Relaxed structures from a DFT study of these cases:
- a layer of atomic H on the Mo(100) surface; 15.1 H atoms/nm²
- subsurface interstitial H under the Mo(100) surface
- inward diffusion of H at the Mo(100) surface
- outward diffusion of H at the Mo(100) surface
- the transition state for diffusion of H into the Mo(100) surface

They can include metastable forms, forms that only their symmetry keeps from distorting, and reference structures, such as a clean host or a free molecule. Many lattices were held, and may come from another functional. Learned potentials proposed many of the starting structures, and made any amorphous part.

A slab (12 H and 56 Mo atoms), relaxed in rev-vdW-DF2 with the first 16 atoms held:
68
Lattice="8.9059 0 0 0 8.9059 0 0 0 22.9" pbc="T T F"
Mo 2.227 0 5.5
Mo 6.679 0 5.5
Mo 0 2.227 5.5
Mo 4.453 2.227 5.5
Mo 2.227 4.453 5.5
Mo 6.679 4.453 5.5
Mo 0 6.679 5.5
Mo 4.453 6.679 5.5
Mo 0 0 7.074
Mo 4.453 0 7.074
Mo 2.227 2.227 7.074
Mo 6.679 2.227 7.074
Mo 0 4.453 7.074
Mo 4.453 4.453 7.074
Mo 2.227 6.679 7.074
Mo 6.679 6.679 7.074
Mo 2.224 0 8.616
Mo 6.677 0 8.616
Mo 4.451 2.227 8.616
Mo 8.904 2.227 8.616
Mo 2.229 4.453 8.616
Mo 6.682 4.453 8.616
Mo 0.002 6.68 8.616
Mo 4.455 6.68 8.616
Mo 4.452 0.001 10.225
Mo 8.905 0.001 10.225
Mo 2.225 2.226 10.225
Mo 6.678 2.226 10.225
Mo 0.001 4.454 10.225
Mo 4.454 4.454 10.225
Mo 2.228 6.679 10.225
Mo 6.681 6.679 10.225
Mo 0.007 2.232 11.771
Mo 4.46 2.232 11.771
Mo 2.22 4.448 11.771
Mo 6.672 4.448 11.771
Mo 4.446 6.685 11.771
Mo 8.899 6.685 11.771
Mo 2.234 8.901 11.771
Mo 6.687 8.901 11.771
Mo 0.011 0.001 13.341
Mo 4.464 0.001 13.341
Mo 2.237 2.225 13.341
Mo 6.69 2.225 13.341
Mo 4.443 4.454 13.341
Mo 8.896 4.454 13.341
Mo 2.216 6.678 13.341
Mo 6.669 6.678 13.341
Mo 2.291 0.037 14.865
Mo 6.744 0.037 14.865
Mo 0.064 2.189 14.865
Mo 4.517 2.189 14.865
Mo 2.163 4.49 14.865
Mo 6.616 4.49 14.865
Mo 4.389 6.642 14.865
Mo 8.842 6.642 14.865
H 1.111 1.07 15.922
H 5.564 1.07 15.922
H 3.338 1.156 15.921
H 7.791 1.156 15.921
H 1.114 3.339 15.912
H 5.567 3.339 15.912
H 3.343 5.522 15.922
H 7.796 5.522 15.922
H 1.117 5.61 15.921
H 5.57 5.61 15.921
H 3.341 7.793 15.912
H 7.794 7.793 15.912

A slab (12 H and 56 Mo atoms), relaxed in rev-vdW-DF2 with the first 16 atoms held:
68
Lattice="8.9059 0 0 0 8.9059 0 0 0 22.9" pbc="T T F"
Mo 2.227 0 5.5
Mo 6.679 0 5.5
Mo 0 2.227 5.5
Mo 4.453 2.227 5.5
Mo 2.227 4.453 5.5
Mo 6.679 4.453 5.5
Mo 0 6.679 5.5
Mo 4.453 6.679 5.5
Mo 0 0 7.074
Mo 4.453 0 7.074
Mo 2.227 2.227 7.074
Mo 6.679 2.227 7.074
Mo 0 4.453 7.074
Mo 4.453 4.453 7.074
Mo 2.227 6.679 7.074
Mo 6.679 6.679 7.074
Mo 2.226 0.002 8.619
Mo 4.451 2.226 8.618
Mo 8.904 2.227 8.618
Mo 2.226 4.455 8.617
Mo 6.679 4.451 8.619
Mo 0.001 6.681 8.617
Mo 4.454 6.678 8.617
Mo 6.679 8.904 8.617
Mo 4.453 0 10.218
Mo 8.904 0 10.223
Mo 2.225 2.227 10.222
Mo 6.678 2.226 10.222
Mo 0 4.453 10.218
Mo 4.451 4.453 10.223
Mo 2.228 6.682 10.225
Mo 6.681 6.677 10.225
Mo 6.671 0.007 11.764
Mo 0.008 2.23 11.77
Mo 4.461 2.223 11.769
Mo 2.218 4.446 11.764
Mo 6.684 4.456 11.782
Mo 4.449 6.687 11.776
Mo 8.902 6.671 11.776
Mo 2.231 8.902 11.782
Mo 4.453 0.007 13.344
Mo 2.246 2.221 13.338
Mo 6.699 2.232 13.338
Mo 0 4.446 13.344
Mo 4.452 4.46 13.327
Mo 2.22 6.66 13.339
Mo 6.673 6.698 13.339
Mo 8.905 8.899 13.327
Mo 6.702 0.025 14.842
Mo 0.016 2.185 14.849
Mo 4.468 2.268 14.849
Mo 2.249 4.428 14.843
Mo 6.654 4.494 14.87
Mo 4.399 6.67 14.867
Mo 8.852 6.688 14.867
Mo 2.201 8.864 14.871
H 4.854 0.426 15.297
H 0.401 4.027 15.297
H 1.173 1.153 15.915
H 7.745 1.169 15.91
H 3.292 3.284 15.911
H 5.626 3.3 15.915
H 3.325 5.555 15.895
H 5.553 5.587 15.899
H 7.756 5.591 15.926
H 1.1 7.772 15.899
H 3.303 7.768 15.926
H 7.778 7.804 15.895

A slab (12 H and 56 Mo atoms), relaxed in rev-vdW-DF2 with the first 16 atoms held:
68
Lattice="8.9059 0 0 0 8.9059 0 0 0 22.9" pbc="T T F"
Mo 2.227 0 5.5
Mo 6.679 0 5.5
Mo 0 2.227 5.5
Mo 4.453 2.227 5.5
Mo 2.227 4.453 5.5
Mo 6.679 4.453 5.5
Mo 0 6.679 5.5
Mo 4.453 6.679 5.5
Mo 0 0 7.074
Mo 4.453 0 7.074
Mo 2.227 2.227 7.074
Mo 6.679 2.227 7.074
Mo 0 4.453 7.074
Mo 4.453 4.453 7.074
Mo 2.227 6.679 7.074
Mo 6.679 6.679 7.074
Mo 2.225 0.001 8.617
Mo 6.677 0 8.618
Mo 4.452 2.226 8.621
Mo 8.905 2.228 8.616
Mo 2.23 4.453 8.616
Mo 6.681 4.452 8.618
Mo 0.001 6.681 8.62
Mo 4.454 6.678 8.612
Mo 4.453 0.001 10.222
Mo 8.904 0.003 10.222
Mo 2.226 2.226 10.223
Mo 6.679 2.225 10.223
Mo 0 4.453 10.221
Mo 4.455 4.451 10.223
Mo 2.227 6.679 10.217
Mo 6.68 6.679 10.221
Mo 6.685 -0.001 11.775
Mo 0.002 2.229 11.764
Mo 4.461 2.232 11.793
Mo 2.219 4.451 11.769
Mo 6.674 4.454 11.773
Mo 4.451 6.689 11.75
Mo 8.903 6.677 11.781
Mo 2.233 8.895 11.77
Mo 2.226 2.218 13.328
Mo 6.692 2.233 13.339
Mo 8.892 4.443 13.335
Mo 4.439 4.473 13.338
Mo 2.23 6.674 13.337
Mo 6.662 6.683 13.333
Mo 0.013 8.903 13.335
Mo 4.466 8.902 13.339
Mo 4.4 6.681 14.807
Mo 6.751 0.053 14.866
Mo 0.045 2.184 14.852
Mo 4.465 2.231 14.924
Mo 2.174 4.438 14.864
Mo 6.621 4.507 14.864
Mo 8.882 6.63 14.869
Mo 2.288 8.902 14.866
H 1.119 1.074 15.892
H 3.332 1.127 15.923
H 5.57 1.092 15.903
H 7.8 1.157 15.93
H 1.089 3.338 15.909
H 5.589 3.336 15.904
H 3.35 3.375 15.893
H 7.814 5.524 15.926
H 5.51 5.58 15.908
H 1.214 5.677 15.924
H 3.281 7.717 15.926
H 7.837 7.814 15.902

A slab (12 H and 56 Mo atoms), relaxed in rev-vdW-DF2 with the first 16 atoms held:
68
Lattice="8.9059 0 0 0 8.9059 0 0 0 22.9" pbc="T T F"
Mo 2.227 0 5.5
Mo 6.679 0 5.5
Mo 0 2.227 5.5
Mo 4.453 2.227 5.5
Mo 2.227 4.453 5.5
Mo 6.679 4.453 5.5
Mo 0 6.679 5.5
Mo 4.453 6.679 5.5
Mo 0 0 7.074
Mo 4.453 0 7.074
Mo 2.227 2.227 7.074
Mo 6.679 2.227 7.074
Mo 0 4.453 7.074
Mo 4.453 4.453 7.074
Mo 2.227 6.679 7.074
Mo 6.679 6.679 7.074
Mo 6.678 0 8.614
Mo 4.449 2.227 8.623
Mo 8.905 2.227 8.617
Mo 2.23 4.452 8.622
Mo 6.681 4.452 8.62
Mo 0.002 6.679 8.618
Mo 4.454 6.679 8.613
Mo 2.225 8.905 8.621
Mo 0.001 0.004 10.214
Mo 4.453 0.001 10.22
Mo 2.229 2.228 10.231
Mo 6.679 2.224 10.225
Mo 4.453 4.448 10.232
Mo 8.904 4.45 10.219
Mo 2.227 6.677 10.213
Mo 6.678 6.677 10.213
Mo 0.004 2.228 11.764
Mo 4.462 2.228 11.789
Mo 2.217 4.45 11.774
Mo 6.664 4.455 11.777
Mo 4.445 6.685 11.75
Mo 8.896 6.682 11.772
Mo 2.24 8.898 11.775
Mo 6.694 8.898 11.761
Mo 0.02 0.003 13.322
Mo 6.704 2.222 13.338
Mo 8.893 4.456 13.33
Mo 2.221 6.695 13.33
Mo 6.642 6.672 13.317
Mo 4.488 8.897 13.338
Mo 2.231 2.208 13.352
Mo 4.425 4.467 13.37
H 3.308 3.371 14.614
Mo 4.406 6.676 14.81
Mo 6.796 0.01 14.859
Mo 4.611 2.09 14.922
Mo 0.072 2.202 14.86
Mo 6.608 4.506 14.876
Mo 1.954 4.619 14.899
Mo 8.849 6.679 14.872
Mo 2.287 8.895 14.877
H 1.131 1.082 15.911
H 3.406 1.057 15.929
H 7.846 1.129 15.903
H 5.659 3.269 15.932
H 5.493 5.561 15.937
H 7.765 5.579 15.907
H 3.295 7.714 15.923
H 5.651 0.999 15.987
H 0.973 3.428 15.987
H 7.85 7.819 15.977
H 1.179 5.867 16.056

A slab (12 H and 56 Mo atoms), relaxed in rev-vdW-DF2 with the first 16 atoms held:
68
Lattice="8.9059 0 0 0 8.9059 0 0 0 22.9" pbc="T T F"
Mo 2.227 0 5.5
Mo 6.679 0 5.5
Mo 0 2.227 5.5
Mo 4.453 2.227 5.5
Mo 2.227 4.453 5.5
Mo 6.679 4.453 5.5
Mo 0 6.679 5.5
Mo 4.453 6.679 5.5
Mo 0 0 7.074
Mo 4.453 0 7.074
Mo 2.227 2.227 7.074
Mo 6.679 2.227 7.074
Mo 0 4.453 7.074
Mo 4.453 4.453 7.074
Mo 2.227 6.679 7.074
Mo 6.679 6.679 7.074
Mo 2.224 0 8.619
Mo 6.678 0 8.616
Mo 4.452 2.226 8.618
Mo 8.902 2.228 8.615
Mo 2.228 4.452 8.614
Mo 6.683 4.452 8.619
Mo 0.002 6.68 8.618
Mo 4.455 6.679 8.612
Mo 4.453 0.002 10.22
Mo 8.905 0.002 10.221
Mo 2.225 2.226 10.223
Mo 6.679 2.224 10.233
Mo 0.001 4.452 10.23
Mo 4.453 4.451 10.219
Mo 2.225 6.679 10.217
Mo 6.679 6.683 10.216
Mo 6.649 4.47 11.744
Mo 0.014 2.223 11.769
Mo 4.453 2.231 11.781
Mo 2.24 4.448 11.752
Mo 4.441 6.691 11.754
Mo 8.903 6.682 11.777
Mo 2.237 8.897 11.777
Mo 6.69 8.887 11.763
Mo 2.238 2.211 13.341
Mo 2.23 6.682 13.341
Mo 6.663 6.698 13.338
Mo 0.016 8.898 13.341
Mo 4.473 8.904 13.34
Mo 6.671 2.169 13.366
Mo 0.061 4.461 13.364
Mo 4.408 4.463 13.351
H 7.235 3.905 13.512
Mo 2.1 4.489 14.841
Mo 4.409 6.681 14.819
Mo 2.276 0.005 14.88
Mo 6.748 0.035 14.883
Mo 0.086 2.16 14.886
Mo 4.5 2.182 14.881
Mo 8.873 6.671 14.882
Mo 6.47 4.602 15.001
H 1.089 1.03 15.945
H 3.344 1.124 15.925
H 5.561 1.07 15.935
H 7.822 1.137 15.94
H 7.755 5.602 15.944
H 3.312 7.736 15.925
H 7.869 7.843 15.928
H 1.128 3.309 15.958
H 5.466 3.374 15.983
H 1.203 5.714 15.965
H 5.432 5.661 16.111

A slab (12 H and 56 Mo atoms), relaxed in rev-vdW-DF2 with the first 16 atoms held:
68
Lattice="8.9059 0 0 0 8.9059 0 0 0 22.9" pbc="T T F"
Mo 2.227 0 5.5
Mo 6.679 0 5.5
Mo 0 2.227 5.5
Mo 4.453 2.227 5.5
Mo 2.227 4.453 5.5
Mo 6.679 4.453 5.5
Mo 0 6.679 5.5
Mo 4.453 6.679 5.5
Mo 0 0 7.074
Mo 4.453 0 7.074
Mo 2.227 2.227 7.074
Mo 6.679 2.227 7.074
Mo 0 4.453 7.074
Mo 4.453 4.453 7.074
Mo 2.227 6.679 7.074
Mo 6.679 6.679 7.074
Mo 2.225 0 8.618
Mo 4.453 2.226 8.618
Mo 8.903 2.226 8.616
Mo 2.227 4.453 8.615
Mo 6.682 4.452 8.618
Mo 0 6.682 8.621
Mo 4.454 6.679 8.611
Mo 6.678 8.904 8.619
Mo -0.001 0.004 10.225
Mo 4.455 0 10.219
Mo 2.228 2.229 10.219
Mo 6.681 2.224 10.228
Mo 4.454 4.449 10.221
Mo 8.904 4.454 10.224
Mo 2.224 6.68 10.214
Mo 6.679 6.677 10.225
Mo 4.431 6.681 11.745
Mo 6.686 0.004 11.768
Mo 0.012 2.241 11.762
Mo 4.456 2.234 11.785
Mo 2.223 4.448 11.766
Mo 6.662 4.442 11.77
Mo 8.903 6.672 11.776
Mo 2.247 8.904 11.767
Mo 0.063 0.04 13.326
Mo 4.48 -0.001 13.346
Mo 2.238 2.222 13.329
Mo 4.419 4.456 13.349
Mo 8.901 4.453 13.348
Mo 6.599 6.632 13.323
Mo 2.229 6.685 13.34
Mo 6.694 2.225 13.352
H 7.802 7.757 14.117
Mo 2.097 4.494 14.841
Mo 4.387 6.684 14.815
Mo 2.294 0.004 14.883
Mo 6.714 0.09 14.94
Mo 0.069 2.189 14.866
Mo 4.504 2.185 14.877
Mo 6.599 4.502 14.88
Mo 0.044 6.606 14.947
H 1.087 1.035 15.916
H 3.33 1.152 15.928
H 1.109 3.334 15.941
H 5.536 3.351 15.915
H 7.814 5.509 15.936
H 5.504 5.591 15.932
H 5.559 1.112 15.987
H 7.791 1.197 15.958
H 1.284 5.716 16.04
H 3.305 7.748 15.953
H 7.866 7.826 15.998

A slab (12 H and 56 Mo atoms), relaxed in rev-vdW-DF2 with the first 16 atoms held:
68
Lattice="8.9059 0 0 0 8.9059 0 0 0 22.9" pbc="T T F"
Mo 2.227 0 5.5
Mo 6.679 0 5.5
Mo 0 2.227 5.5
Mo 4.453 2.227 5.5
Mo 2.227 4.453 5.5
Mo 6.679 4.453 5.5
Mo 0 6.679 5.5
Mo 4.453 6.679 5.5
Mo 0 0 7.074
Mo 4.453 0 7.074
Mo 2.227 2.227 7.074
Mo 6.679 2.227 7.074
Mo 0 4.453 7.074
Mo 4.453 4.453 7.074
Mo 2.227 6.679 7.074
Mo 6.679 6.679 7.074
Mo 2.223 0 8.617
Mo 4.452 2.227 8.617
Mo 8.903 2.227 8.616
Mo 2.228 4.453 8.616
Mo 6.682 4.453 8.62
Mo 0.003 6.682 8.617
Mo 4.453 6.679 8.613
Mo 6.678 8.905 8.614
Mo 4.457 0 10.217
Mo 8.902 0.003 10.227
Mo 2.226 2.231 10.218
Mo 6.679 2.227 10.225
Mo 0 4.452 10.224
Mo 4.457 4.451 10.224
Mo 2.226 6.676 10.226
Mo 6.681 6.678 10.222
Mo 2.257 0.011 11.733
Mo 0.001 2.235 11.771
Mo 4.459 2.24 11.782
Mo 2.223 4.435 11.757
Mo 6.667 4.451 11.782
Mo 4.449 6.68 11.755
Mo 8.893 6.673 11.778
Mo 6.672 8.904 11.758
Mo 4.492 0.004 13.342
Mo 2.225 2.231 13.34
Mo 6.684 2.237 13.345
Mo 8.897 4.444 13.349
Mo 6.656 6.674 13.34
Mo 8.845 0.024 13.355
Mo 4.429 4.456 13.354
Mo 2.253 6.61 13.369
H 1.647 8.327 13.462
Mo 2.109 4.464 14.845
Mo 4.419 6.691 14.819
Mo 6.76 0.034 14.88
Mo 0.055 2.198 14.88
Mo 4.514 2.191 14.876
Mo 6.598 4.506 14.885
Mo 8.857 6.634 14.89
Mo 2.374 0.082 14.973
H 1.116 1.083 15.948
H 5.611 1.122 15.914
H 7.802 1.159 15.942
H 5.556 3.337 15.927
H 7.803 5.537 15.933
H 5.498 5.58 15.943
H 7.812 7.785 15.938
H 1.058 3.358 15.955
H 1.182 5.677 15.961
H 3.383 7.785 15.982
H 3.388 1.198 16.054

A slab (12 H and 56 Mo atoms), relaxed in rev-vdW-DF2 with the first 16 atoms held:
68
Lattice="8.9059 0 0 0 8.9059 0 0 0 22.9" pbc="T T F"
Mo 2.227 0 5.5
Mo 6.679 0 5.5
Mo 0 2.227 5.5
Mo 4.453 2.227 5.5
Mo 2.227 4.453 5.5
Mo 6.679 4.453 5.5
Mo 0 6.679 5.5
Mo 4.453 6.679 5.5
Mo 0 0 7.074
Mo 4.453 0 7.074
Mo 2.227 2.227 7.074
Mo 6.679 2.227 7.074
Mo 0 4.453 7.074
Mo 4.453 4.453 7.074
Mo 2.227 6.679 7.074
Mo 6.679 6.679 7.074
Mo 2.245 8.885 8.545
Mo 6.666 0.002 8.617
Mo 4.452 2.23 8.621
Mo 8.895 2.236 8.614
Mo 2.227 4.464 8.616
Mo 6.681 4.453 8.628
Mo 4.455 6.678 8.619
Mo 8.904 6.681 8.622
Mo 4.462 0.004 10.236
H 1.702 0.523 10.21
Mo 6.672 2.235 10.235
Mo 2.24 2.292 10.235
Mo 4.455 4.459 10.231
Mo 8.895 4.459 10.233
Mo 2.223 6.67 10.231
Mo 6.67 6.68 10.228
Mo 8.839 8.894 10.232
Mo 4.455 2.24 11.799
Mo 8.899 2.243 11.795
Mo 2.22 4.461 11.783
Mo 6.665 4.453 11.792
Mo 4.445 6.685 11.771
Mo 8.894 6.682 11.796
Mo 6.675 8.905 11.791
Mo 2.257 8.879 11.87
Mo 6.655 6.68 13.348
Mo 4.484 0.002 13.369
Mo 2.231 2.227 13.357
Mo 6.685 2.237 13.361
Mo 8.9 4.448 13.36
Mo 4.424 4.466 13.365
Mo 2.226 6.671 13.371
Mo 0.003 8.905 13.358
Mo 2.094 4.494 14.847
Mo 4.401 6.68 14.833
Mo 2.286 0.006 14.9
Mo 6.757 0.043 14.884
Mo 0.064 2.184 14.885
Mo 4.512 2.184 14.888
Mo 6.587 4.511 14.896
Mo 8.868 6.654 14.889
H 1.092 1.042 15.94
H 3.347 1.134 15.941
H 5.582 1.082 15.94
H 7.803 1.157 15.943
H 5.561 3.335 15.936
H 7.787 5.544 15.93
H 7.836 7.821 15.932
H 1.083 3.351 15.951
H 5.497 5.586 15.961
H 1.202 5.715 15.974
H 3.298 7.733 15.95

A slab (12 H and 56 Mo atoms), relaxed in rev-vdW-DF2 with the first 16 atoms held:
68
Lattice="8.9059 0 0 0 8.9059 0 0 0 22.9" pbc="T T F"
Mo 2.227 0 5.5
Mo 6.679 0 5.5
Mo 0 2.227 5.5
Mo 4.453 2.227 5.5
Mo 2.227 4.453 5.5
Mo 6.679 4.453 5.5
Mo 0 6.679 5.5
Mo 4.453 6.679 5.5
Mo 0 0 7.074
Mo 4.453 0 7.074
Mo 2.227 2.227 7.074
Mo 6.679 2.227 7.074
Mo 0 4.453 7.074
Mo 4.453 4.453 7.074
Mo 2.227 6.679 7.074
Mo 6.679 6.679 7.074
Mo 0.004 2.22 8.609
Mo 4.443 2.225 8.613
Mo 2.237 4.454 8.611
Mo 6.675 4.459 8.613
Mo 0.002 6.689 8.614
Mo 4.453 6.679 8.618
Mo 2.225 8.905 8.624
Mo 6.676 8.897 8.611
Mo 2.233 2.226 10.228
Mo 6.638 2.184 10.205
Mo 0.041 4.492 10.201
Mo 4.449 4.452 10.229
Mo 2.229 6.682 10.22
Mo 6.678 6.685 10.227
Mo 0 8.903 10.226
Mo 4.45 8.903 10.225
H 7.786 3.345 11.042
Mo 0.063 2.177 11.815
Mo 4.453 2.234 11.792
Mo 2.227 4.449 11.773
Mo 6.61 4.508 11.83
Mo 4.44 6.69 11.767
Mo 8.899 6.682 11.788
Mo 2.241 8.893 11.786
Mo 6.689 8.899 11.78
Mo 4.474 0 13.348
Mo 2.229 6.681 13.347
Mo 2.244 2.212 13.358
Mo 6.684 2.22 13.363
Mo 0.005 4.453 13.359
Mo 4.411 4.466 13.376
Mo 6.651 6.692 13.359
Mo 0.016 8.889 13.36
Mo 2.083 4.494 14.844
Mo 4.404 6.678 14.827
Mo 2.29 0.004 14.891
Mo 6.759 0.043 14.882
Mo 0.072 2.183 14.883
Mo 4.518 2.183 14.882
Mo 6.587 4.512 14.899
Mo 8.879 6.65 14.884
H 1.098 1.042 15.933
H 3.358 1.125 15.934
H 5.587 1.084 15.937
H 7.812 1.154 15.94
H 5.555 3.34 15.937
H 7.789 5.546 15.926
H 3.306 7.735 15.941
H 7.848 7.821 15.924
H 1.086 3.345 15.96
H 5.505 5.591 15.962
H 1.223 5.727 15.981

A slab (12 H and 56 Mo atoms), relaxed in rev-vdW-DF2 with the first 16 atoms held:
68
Lattice="8.9059 0 0 0 8.9059 0 0 0 22.9" pbc="T T F"
Mo 2.227 0 5.5
Mo 6.679 0 5.5
Mo 0 2.227 5.5
Mo 4.453 2.227 5.5
Mo 2.227 4.453 5.5
Mo 6.679 4.453 5.5
Mo 0 6.679 5.5
Mo 4.453 6.679 5.5
Mo 0 0 7.074
Mo 4.453 0 7.074
Mo 2.227 2.227 7.074
Mo 6.679 2.227 7.074
Mo 0 4.453 7.074
Mo 4.453 4.453 7.074
Mo 2.227 6.679 7.074
Mo 6.679 6.679 7.074
Mo 2.245 0.02 8.546
Mo 4.452 2.226 8.625
Mo 8.9 2.227 8.62
Mo 2.227 4.442 8.615
Mo 6.681 4.451 8.628
Mo 4.455 6.675 8.615
Mo 8.899 6.671 8.615
Mo 6.666 8.904 8.616
Mo 8.838 0.017 10.232
Mo 2.223 2.236 10.237
Mo 6.67 2.226 10.234
Mo 4.455 4.442 10.231
Mo 8.895 4.446 10.232
Mo 2.241 6.614 10.228
Mo 6.672 6.67 10.229
H 1.7 8.384 10.212
Mo 4.462 8.903 10.236
Mo 0.001 2.231 11.79
Mo 4.455 2.236 11.798
Mo 2.219 4.436 11.783
Mo 6.665 4.45 11.792
Mo 4.446 6.679 11.773
Mo 8.888 6.67 11.801
Mo 6.675 8.899 11.791
Mo 2.259 0.013 11.872
Mo 6.654 6.677 13.35
Mo 4.485 0.001 13.37
Mo 2.231 2.229 13.367
Mo 6.686 2.232 13.358
Mo 8.899 4.445 13.36
Mo 4.425 4.462 13.364
Mo 2.225 6.672 13.361
Mo 0.004 8.904 13.358
Mo 2.095 4.489 14.847
Mo 4.398 6.675 14.832
Mo 2.287 0.002 14.901
Mo 6.758 0.036 14.884
Mo 0.06 2.183 14.887
Mo 4.515 2.18 14.889
Mo 6.589 4.51 14.896
Mo 8.874 6.652 14.889
H 1.092 1.04 15.936
H 3.349 1.129 15.942
H 5.585 1.077 15.939
H 7.801 1.152 15.943
H 5.567 3.33 15.934
H 7.792 5.541 15.929
H 7.84 7.818 15.931
H 1.079 3.351 15.954
H 5.497 5.584 15.961
H 1.211 5.715 15.971
H 3.298 7.727 15.951

A slab (12 H and 56 Mo atoms), relaxed in rev-vdW-DF2 with the first 16 atoms held:
68
Lattice="8.9059 0 0 0 8.9059 0 0 0 22.9" pbc="T T F"
Mo 2.227 0 5.5
Mo 6.679 0 5.5
Mo 0 2.227 5.5
Mo 4.453 2.227 5.5
Mo 2.227 4.453 5.5
Mo 6.679 4.453 5.5
Mo 0 6.679 5.5
Mo 4.453 6.679 5.5
Mo 0 0 7.074
Mo 4.453 0 7.074
Mo 2.227 2.227 7.074
Mo 6.679 2.227 7.074
Mo 0 4.453 7.074
Mo 4.453 4.453 7.074
Mo 2.227 6.679 7.074
Mo 6.679 6.679 7.074
Mo 2.23 0.007 8.61
Mo 6.668 0.001 8.612
Mo 4.453 2.226 8.624
Mo 8.903 2.236 8.612
Mo 2.23 4.444 8.611
Mo 6.681 4.452 8.625
Mo 4.463 6.678 8.608
Mo 8.902 6.673 8.61
Mo 4.459 0.002 10.227
Mo 8.861 0.046 10.198
Mo 2.227 2.232 10.228
Mo 6.675 2.23 10.231
Mo 4.459 4.447 10.227
Mo 8.904 4.446 10.23
Mo 2.268 6.636 10.196
Mo 6.675 6.678 10.227
H 1.107 7.793 11.018
Mo 2.291 0.044 11.819
Mo 0.007 2.234 11.784
Mo 4.459 2.239 11.793
Mo 2.223 4.445 11.774
Mo 6.664 4.446 11.793
Mo 8.846 6.627 11.826
Mo 4.45 6.683 11.766
Mo 6.686 8.902 11.782
Mo 0.007 0.007 13.355
Mo 4.486 0.005 13.36
Mo 2.238 2.231 13.359
Mo 6.688 2.231 13.354
Mo 8.898 4.434 13.367
Mo 4.428 4.461 13.359
Mo 2.234 6.671 13.358
Mo 6.647 6.675 13.357
Mo 2.103 4.488 14.846
Mo 4.394 6.679 14.824
Mo 2.291 0.002 14.892
Mo 6.765 0.038 14.88
Mo 0.064 2.178 14.882
Mo 4.517 2.18 14.884
Mo 6.586 4.507 14.896
Mo 8.875 6.65 14.887
H 1.098 1.036 15.931
H 3.35 1.128 15.935
H 5.59 1.08 15.934
H 7.808 1.149 15.946
H 1.09 3.344 15.949
H 5.562 3.33 15.935
H 7.791 5.543 15.927
H 3.298 7.731 15.95
H 7.839 7.813 15.929
H 5.484 5.578 15.958
H 1.205 5.705 15.968

A slab (12 H and 56 Mo atoms), relaxed in rev-vdW-DF2 with the first 16 atoms held:
68
Lattice="8.9059 0 0 0 8.9059 0 0 0 22.9" pbc="T T F"
Mo 2.227 0 5.5
Mo 6.679 0 5.5
Mo 0 2.227 5.5
Mo 4.453 2.227 5.5
Mo 2.227 4.453 5.5
Mo 6.679 4.453 5.5
Mo 0 6.679 5.5
Mo 4.453 6.679 5.5
Mo 0 0 7.074
Mo 4.453 0 7.074
Mo 2.227 2.227 7.074
Mo 6.679 2.227 7.074
Mo 0 4.453 7.074
Mo 4.453 4.453 7.074
Mo 2.227 6.679 7.074
Mo 6.679 6.679 7.074
Mo 2.223 0.001 8.616
Mo 4.452 2.226 8.619
Mo 8.902 2.229 8.622
Mo 2.228 4.453 8.615
Mo 6.684 4.451 8.625
Mo 0.001 6.681 8.62
Mo 4.455 6.678 8.611
Mo 6.678 8.905 8.617
Mo 4.456 0.003 10.214
Mo 8.904 0.002 10.22
Mo 2.226 2.227 10.22
Mo 6.681 2.228 10.233
Mo 4.456 4.451 10.221
Mo 8.903 4.45 10.233
Mo 2.224 6.677 10.211
Mo 6.681 6.679 10.219
Mo 4.442 6.688 11.748
Mo 0.012 2.227 11.782
Mo 4.455 2.234 11.776
Mo 2.225 4.45 11.757
Mo 6.662 4.456 11.791
Mo 8.898 6.678 11.777
Mo 2.24 8.895 11.769
Mo 6.692 8.901 11.767
Mo 4.484 0.008 13.322
Mo 2.245 2.213 13.329
Mo 4.417 4.475 13.343
Mo 2.215 6.67 13.324
Mo 6.654 6.689 13.333
Mo 0.022 8.893 13.335
Mo 6.683 2.223 13.358
Mo 0.003 4.45 13.364
H 7.778 3.35 14.634
Mo 2.124 4.481 14.827
Mo 4.355 6.718 14.807
Mo 6.756 0.027 14.865
Mo 0.167 2.083 14.924
Mo 4.503 2.183 14.864
Mo 6.482 4.608 14.944
Mo 8.876 6.658 14.873
Mo 2.314 8.878 14.872
H 3.379 1.09 15.909
H 5.604 1.105 15.912
H 7.847 1.089 15.937
H 5.46 3.397 15.943
H 7.741 5.607 15.931
H 1.174 5.656 15.947
H 7.84 7.818 15.906
H 1.151 0.945 15.996
H 1.202 3.269 15.95
H 5.411 5.67 16.009
H 3.265 7.71 15.998

A slab (12 H and 56 Mo atoms), relaxed in rev-vdW-DF2 with the first 16 atoms held:
68
Lattice="8.9059 0 0 0 8.9059 0 0 0 22.9" pbc="T T F"
Mo 2.227 0 5.5
Mo 6.679 0 5.5
Mo 0 2.227 5.5
Mo 4.453 2.227 5.5
Mo 2.227 4.453 5.5
Mo 6.679 4.453 5.5
Mo 0 6.679 5.5
Mo 4.453 6.679 5.5
Mo 0 0 7.074
Mo 4.453 0 7.074
Mo 2.227 2.227 7.074
Mo 6.679 2.227 7.074
Mo 0 4.453 7.074
Mo 4.453 4.453 7.074
Mo 2.227 6.679 7.074
Mo 6.679 6.679 7.074
Mo 2.224 0 8.619
Mo 4.452 2.226 8.619
Mo 8.904 2.227 8.614
Mo 2.228 4.454 8.613
Mo 6.682 4.453 8.619
Mo 0.001 6.68 8.62
Mo 4.454 6.679 8.609
Mo 6.678 8.905 8.613
Mo -0.001 0.001 10.223
Mo 4.453 0.001 10.22
Mo 2.224 2.227 10.222
Mo 6.679 2.226 10.224
Mo 0.001 4.454 10.225
Mo 4.455 4.453 10.223
Mo 2.225 6.679 10.223
Mo 6.68 6.679 10.223
Mo 4.446 6.681 11.744
Mo 6.686 -0.001 11.759
Mo 0.001 2.234 11.762
Mo 4.453 2.233 11.782
Mo 2.23 4.447 11.753
Mo 6.669 4.453 11.781
Mo 8.899 6.678 11.792
Mo 2.238 8.901 11.783
Mo 0.004 0.007 13.332
Mo 2.226 2.222 13.336
Mo 6.687 2.23 13.339
Mo 0.007 4.447 13.344
Mo 4.429 4.465 13.348
Mo 2.236 6.671 13.338
Mo 6.656 6.687 13.34
Mo 4.472 8.898 13.335
Mo 2.106 4.439 14.815
Mo 4.444 6.687 14.794
Mo 6.741 0.046 14.855
Mo 0.053 2.185 14.858
Mo 4.509 2.181 14.865
Mo 6.594 4.511 14.881
Mo 8.896 6.682 14.924
Mo 2.248 8.897 14.923
H 1.103 1.08 15.923
H 3.341 1.139 15.913
H 5.562 1.074 15.921
H 7.815 1.134 15.92
H 1.095 3.323 15.936
H 5.562 3.333 15.929
H 7.786 5.55 15.91
H 1.135 5.598 15.931
H 5.528 5.601 15.946
H 1.09 7.816 15.915
H 3.364 7.779 15.905
H 7.793 7.806 15.911
